Computed values

Formula; Space group; Case; Theory; Remark; Valence band maximum below the vacuum level [eV]
Bi2STeI2; Pm; sheet, 2 layers; rVV10; doubtful; 6.28
monoclinic Ba2BiSbO6 (010); -; 9.0 Å thick film; r2SCAN+D4; -; 4.88